Simulation summary

Q: What does HISS give for Be<sub>2</sub>Nb (P6/mmm, hexagonal)?
A: The Debye temperature from elastic constants is 785.5 K.

Q: What does OFR2 give for Zr<sub>2</sub>CuAs<sub>4</sub> (P-4m2, tetragonal)?
A: The atomic volume is 18.2 Å3/atom.

Q: What does SG4 give for La<sub>3</sub>Zn<sub>2</sub>Al (P4/mmm, tetragonal)?
A: The atomic volume is 25.5 Å3/atom.

Task: estimate the WC result for BaMgAg (P4/nmm) (remark: without LO-TO splitting).
Answer: top zone-centre optical mode 230 cm-1

Task: estimate the SCAN+rVV10 result for MgNbPt<sub>2</sub> (P4/mmm, tetragonal).
Answer: atomic volume 15.2 Å3/atom

Task: estimate the DFT (LDA) result for In4N3P (P3m1).
Answer: atomic volume 17.3 Å3/atom

Q: What does DFT-r2SCAN give for InGaBAs3 (Cm) (remark: doubtful)?
A: The mean κ<sub>lat</sub> (T = 300 K) is 20.82 W/mK and the lattice thermal conductivity (κ<sub>xx</sub> + κ<sub>yy</sub> + κ<sub>zz</sub>)/3 at room temperature with one isotope per element is 21.12 W/mK.

Q: What does DFT (LDA) give for Cr3Si-type Mo<sub>3</sub>Sn (-3% biaxial strain in the (001) plane, other dimensions held)?
A: The DOS near E<sub>F</sub> (about ±0.2 eV) is 0.577 states/eV per atom.

Q: What does DFT-r2SCAN give for TiV<sub>2</sub>MoSe<sub>6</sub> (R3, rhombohedral) (remark: doubtful)?
A: The lowest optical phonon frequency at Γ (imaginary shown as negative) is 66.45 cm-1.

Q: What does DFT-HSE06 give for CaCoSn (P4/nmm, tetragonal)?
A: The theoretical band gap is 0.00 eV.

Task: estimate the DFT-r2SCAN result for delafossite YCuO<sub>2</sub> (R-3m, rhombohedral) (+3% shear strain between [11-20] and [1-100]) (remark: without LO-TO splitting).
Answer: top zone-centre optical mode 678 cm-1

Task: estimate the r2SCAN+SOC result for Rb2SeBr4 (I4/mmm).
Answer: formation energy from the elements -1.32 eV/atom